DFT results

When a suspended (110)-oriented film, 1.11 nm in thickness, of TaC (Fm$\bar{3}$m, #225) (7-layer slab) is calculated with r2SCAN, the relaxed d_1,2 (top layer = 1) is 1.437 Å, the relaxed d_2,3 (top layer = 1) is 1.624 Å and the relaxed d_3,4 (top layer = 1) is 1.589 Å.
When a suspended (101)-oriented film, 0.33 nm in thickness, of Pt$_2$Si (I4/mmm, #139) (slab of 3 atomic layers cleaved to leave Pt 0.82 Å above the underlying Si plane on each face) is calculated with r2SCAN, the relaxed d_1,2 (top layer = 1) is 0.668 Å and the relaxed d_2,3 (top layer = 1) is 0.668 Å.
We ran r2SCAN on a free-standing 1.16 nm thick (110) film of Ta2Si (I4/mcm) (11 atomic layers, both faces Ta-terminated and cut 0.75 Å above the next Si layer) and found that its relaxed d_1,2 (top layer = 1) is 0.205 Å, its relaxed d_2,3 (top layer = 1) is 1.015 Å and its relaxed d_3,4 (top layer = 1) is 1.306 Å.